{"formula": "Ag3Ca5", "sg": "I4/mcm, #140", "xc": "r2SCAN", "luminous transmittance of a 10 nm thick film [%]": 53, "hyperbolic window width [eV]": 0.00, "mean interband ε″ (800–2500 nm)": 36}
{"formula": "ZrSc3N4", "sg": "Cmmm, #65", "xc": "r2SCAN", "luminous transmittance of a 10 nm thick film [%]": 93, "hyperbolic window width [eV]": 0.00, "mean interband ε″ (800–2500 nm)": 0.86}
{"formula": "ZnAgCa3", "sg": "P2_1/m, #11", "xc": "r2SCAN", "luminous transmittance of a 10 nm thick film [%]": 52, "hyperbolic window width [eV]": 0.00, "mean interband ε″ (800–2500 nm)": 36}
{"formula": "AuCaSrBa2", "sg": "P4/mmm, #123", "xc": "r2SCAN", "luminous transmittance of a 10 nm thick film [%]": 63, "hyperbolic window width [eV]": 0.00, "mean interband ε″ (800–2500 nm)": 29}
{"formula": "SrY2Au2", "sg": "P4/mbm", "xc": "r2SCAN", "luminous transmittance of a 10 nm thick film [%]": 39, "hyperbolic window width [eV]": 0.00, "mean interband ε″ (800–2500 nm)": 37}
{"formula": "rhodium diarsenide", "sg": "Pnnm, #58", "xc": "r2SCAN", "luminous transmittance of a 10 nm thick film [%]": 27, "hyperbolic window width [eV]": 0.22, "mean interband ε″ (800–2500 nm)": 6.4}
{"formula": "Al2Pt2MgCa", "sg": "P-3m1, #164", "xc": "r2SCAN", "luminous transmittance of a 10 nm thick film [%]": 40, "hyperbolic window width [eV]": 0.00, "mean interband ε″ (800–2500 nm)": 24}
{"formula": "Sn2Li4Na3", "sg": "P-3m1, #164", "xc": "r2SCAN", "luminous transmittance of a 10 nm thick film [%]": 55, "hyperbolic window width [eV]": 0.23, "mean interband ε″ (800–2500 nm)": 11}